{"compound": "half-Heusler SnPdHf", "space_group": "No. 216", "system": "at a pressure of 1 GPa", "method": "PBEsol on HSE06 bands with spin–orbit coupling", "electron mobility (directional average, 300 K) [cm²/(V s)]": 232.6, "μ_p at 300 K (isotropic average) [cm²/(V s)]": 116.3}
{"compound": "CdNaCsS2", "space_group": "No. 119", "method": "PBEsol on HSE06 bands with spin–orbit coupling", "electron mobility (directional average, 300 K) [cm²/(V s)]": 75.61, "basal-plane electron mobility at 300 K [cm²/(V s)]": 78.16, "c-axis electron mobility at 300 K [cm²/(V s)]": 70.52}
{"compound": "CaKAs", "space_group": "No. 129", "method": "PBEsol on HSE06 bands with spin–orbit coupling", "electron mobility (directional average, 300 K) [cm²/(V s)]": 104.5, "basal-plane electron mobility at 300 K [cm²/(V s)]": 110.2, "c-axis electron mobility at 300 K [cm²/(V s)]": 93.17}
{"compound": "Zr2N2O", "space_group": "I4/mmm", "method": "PBEsol on HSE06 bands with spin–orbit coupling", "electron mobility (directional average, 300 K) [cm²/(V s)]": 187.7, "basal-plane electron mobility at 300 K [cm²/(V s)]": 280.6, "c-axis electron mobility at 300 K [cm²/(V s)]": 1.930, "μ_p at 300 K (isotropic average) [cm²/(V s)]": 72.74, "hole drift mobility μ_p (⊥ c, T = 300 K) [cm²/(V s)]": 108.7, "μ_h (∥ c, 300 K) [cm²/(V s)]": 0.819}
{"compound": "Si5Sn", "space_group": "No. 119", "method": "PBEsol on HSE06 bands with spin–orbit coupling", "remark": "doubtful", "electron mobility (directional average, 300 K) [cm²/(V s)]": 800.2, "basal-plane electron mobility at 300 K [cm²/(V s)]": 1152, "c-axis electron mobility at 300 K [cm²/(V s)]": 96.95, "μ_p at 300 K (isotropic average) [cm²/(V s)]": 4186, "μ_h (∥ c, 300 K) [cm²/(V s)]": 3902}
{"compound": "MgBaPH", "space_group": "No. 156", "method": "PBEsol on HSE06 bands with spin–orbit coupling", "electron mobility (directional average, 300 K) [cm²/(V s)]": 64.73, "basal-plane electron mobility at 300 K [cm²/(V s)]": 74.56, "c-axis electron mobility at 300 K [cm²/(V s)]": 45.08, "μ_p at 300 K (isotropic average) [cm²/(V s)]": 45.75, "hole drift mobility μ_p (⊥ c, T = 300 K) [cm²/(V s)]": 54.93, "μ_h (∥ c, 300 K) [cm²/(V s)]": 27.38}
{"compound": "AlBN2", "space_group": "No. 8", "system": "at a pressure of 3 GPa", "method": "PBEsol on HSE06 bands with spin–orbit coupling", "electron mobility (directional average, 300 K) [cm²/(V s)]": 144.4}
{"compound": "Al2BAs3", "space_group": "No. 119", "method": "PBEsol on HSE06 bands with spin–orbit coupling", "electron mobility (directional average, 300 K) [cm²/(V s)]": 423.7, "basal-plane electron mobility at 300 K [cm²/(V s)]": 577.3, "c-axis electron mobility at 300 K [cm²/(V s)]": 116.5, "μ_p at 300 K (isotropic average) [cm²/(V s)]": 623.3, "hole drift mobility μ_p (⊥ c, T = 300 K) [cm²/(V s)]": 685.8, "μ_h (∥ c, 300 K) [cm²/(V s)]": 498.4}
{"compound": "SnGeSi6", "space_group": "Amm2", "method": "PBEsol on HSE06 bands with spin–orbit coupling", "electron mobility (directional average, 300 K) [cm²/(V s)]": 2067, "μ_p at 300 K (isotropic average) [cm²/(V s)]": 2024}
{"compound": "ordered Mg0.75Cd0.25O", "space_group": "No. 215", "method": "PBEsol on HSE06 bands with spin–orbit coupling", "electron mobility (directional average, 300 K) [cm²/(V s)]": 170.1}
{"compound": "ordered Ga0.5Al0.5N", "space_group": "No. 26", "system": "biaxial ε_∥ = -3%, (001) plane", "experimental value": "Ga0.5Al0.5N (alloy, P63mc): electron mobility = 74 cm²/(V s) (film, 4.4e+18 carriers per cm³, n-type, Si-In co-doped); Ga0.5Al0.5N (alloy, wurtzite, P63mc): hole mobility = 2.7 cm²/(V s) (film, 2.2e+17 carriers per cm³, p-type, Mg-doped, on AlN/sapphire template)", "method": "PBEsol on HSE06 bands with spin–orbit coupling", "electron mobility (directional average, 300 K) [cm²/(V s)]": 879.5, "μ_n (∥ strain plane, avg., 300 K) [cm²/(V s)]": 858.3, "μ_e at 300 K (⊥ strained plane) [cm²/(V s)]": 922.0, "μ_p at 300 K (isotropic average) [cm²/(V s)]": 53.42, "hole mobility at 300 K averaged over directions in the strained plane [cm²/(V s)]": 67.03, "mobility of holes along the normal to the strained plane at T = 300 K [cm²/(V s)]": 26.20}